{"formula": "a-BN with sp² hybridization", "case": "one He atom", "xc": "transition-state theory on r2SCAN+rVV10", "remark": "not checked against measurements; the glass is a bond-switching model; uncertain by an order of magnitude or more; a real film may be far more permeable", "decadic logarithm of the gas permeability coefficient in mol/(m s Pa), low-concentration limit, 25 °C, median of 5 model cells": -31.6, "decadic logarithm of the gas permeability coefficient in mol/(m s Pa), low-concentration limit, 200 °C, median of 5 model cells": -24.9, "decadic logarithm of the gas permeability coefficient in mol/(m s Pa), low-concentration limit, 400 °C, median of 5 model cells": -21.4}